r²SCAN+rVV10 predicts that a C atom (bonded to 3 H and C) of intact adsorbed MeCHO on a-Al2O3 functionalized with OH at 7.2 groups/nm² (coverage 0.90 per nm²) (remark: one small patch, and a learned potential made the glass; the surface is metastable, as it has a lower form; at best metastable, as a reacted form is lower) has a shortest C–H bond length of 1.09 angstrom, a longest C–H bond length of 1.10 angstrom, a r(C-C) of 1.47 angstrom and a z coordinate relative to the highest non-hydrogen atom of the slab without adsorbate of 2.1 angstrom. r²SCAN+rVV10 gives a C atom (bonded to 3 H and Si; one of 2 alike) of intact adsorbed SiMe2(NMe2)2 on clean Co(0001) surface (coverage 1.19 per nm²) a shortest C–H bond length of 1.09 angstrom, a longest C–H bond length of 1.10 angstrom, a C–Si bond length of 1.85 angstrom and a z coordinate relative to the highest non-hydrogen atom of the slab without adsorbate of 3.3 angstrom. r²SCAN+rVV10 predicts that a C atom (bonded to 3 H and C; 0.6 Å above the adsorbate-free surface's top heavy atom; one of 2 alike) of intact adsorbed AlEt3 on bare a-InGaZnO4 surface (coverage 0.86 per nm²) (remark: one small patch, and a learned potential made the glass; at best metastable, as a reacted form is lower) has a shortest C–H bond length of 1.09 angstrom, a longest C–H bond length of 1.10 angstrom and a r(C-C) of 1.54 angstrom. r²SCAN+rVV10 gives a C atom (bonded to 3 H and N; one of 8 alike) of intact adsorbed Sn(NMe2)4 on bare Rh(111) (coverage 1.01 per nm²) (remark: partly dissociated, with a bond stretched by over 18%; at best metastable, as a reacted form is lower) a shortest C–H bond length of 1.09 angstrom, a longest C–H bond length of 1.10 angstrom, a C–N bond length of 1.45 angstrom and a z coordinate relative to the highest non-hydrogen atom of the slab without adsorbate of 5.0 angstrom. r²SCAN+rVV10 predicts that a C atom (in C10H24MoN3; bonded to 3 H and N; one of 2 alike) of the adsorbed product of the step O-H* + Mo(NtBu)2(NMe2)2 → O-Mo(NtBu)2(NMe2)* + HNMe2 on silanol-terminated SiO2 (α-cristobalite, (101) face) with 4.9 single ≡Si–OH sites per nm² (coverage 0.61 per nm²) (remark: the product may have lower forms) has a shortest C–H bond length of 1.09 angstrom, a longest C–H bond length of 1.10 angstrom, a C–N bond length of 1.45 angstrom and a z coordinate relative to the highest non-hydrogen atom of the slab without adsorbate of 2.7 angstrom. r²SCAN+rVV10 gives a C atom (in C2H6Al; bonded to 3 H and Al, and to Al of the surface) of reacted AlMe3 (split into C2H6Al (on Al and N) and CH3 (on Al)) on clean AlN(10-10) slab (coverage 1.08 per nm²) (remark: other products may be lower) a shortest C–H bond length of 1.09 angstrom, a longest C–H bond length of 1.11 angstrom, a C–Al bond length of 2.18 angstrom, a bond length between adsorbate C and surface Al of 2.11 angstrom and a z coordinate relative to the highest non-hydrogen atom of the slab without adsorbate of 2.1 angstrom. r²SCAN+rVV10 gives a C atom (bonded to 3 H and O) of intact adsorbed MeOH on HfO2(-111) (monoclinic, fluorinated, F coverage 18.3 nm⁻²) (coverage 0.76 per nm²) (remark: the surface is metastable, as it has a lower form; a bond of the surface opens) a shortest C–H bond length of 1.08 angstrom, a longest C–H bond length of 1.09 angstrom, a C–O bond length of 1.45 angstrom and a z coordinate relative to the highest non-hydrogen atom of the slab without adsorbate of 1.2 angstrom. r²SCAN+rVV10 gives a C atom (bonded to 3 H and Al, and to Ru of the surface; C-Al 2.01 Å, C-surface Ru 2.54 Å; one of 2 alike) of intact adsorbed AlMe3 on clean Ru(0001) surface (coverage 0.99 per nm²) (remark: at best metastable, as a reacted form is lower) a shortest C–H bond length of 1.09 angstrom, a longest C–H bond length of 1.11 angstrom and a z coordinate relative to the highest non-hydrogen atom of the slab without adsorbate of 2.6 angstrom.